Computed values

monoclinic O2Zr in #14, Tc substitutional on Zr, charge +2, spin 1/2, about C1 symmetry, nucleus: O with 1 Tc at 1.98 Å and 2 Zr at 2.12 to 2.13 Å, 1.98 Å from the atom with the most spin by PBEsol on HSE06 geometries -> isotropic ¹⁷O hyperfine constant A_iso -0.47 MHz, ¹⁷O dipolar hyperfine coupling T (A∥ = a_iso + 2T) -4.05 MHz, eQV_zz/h at the ¹⁷O nucleus -4.42 MHz, spin-up minus spin-down electron count in the atom's Voronoi cell 0.020 electrons
α-Al2O3, Ru substitutional on Al, charge -2, spin 1/2, about C1 symmetry, nucleus: O with 4 Al at 1.79 to 2.09 Å, 4.31 Å from the atom with the most spin by DD-PBE0 on HSE06 geometries (remark: this charge is never the stable one) -> isotropic ¹⁷O hyperfine constant A_iso -4.40 MHz, ¹⁷O dipolar hyperfine coupling T (A∥ = a_iso + 2T) -0.40 MHz, eQV_zz/h at the ¹⁷O nucleus -2.28 MHz, spin-up minus spin-down electron count in the atom's Voronoi cell 0.003 electrons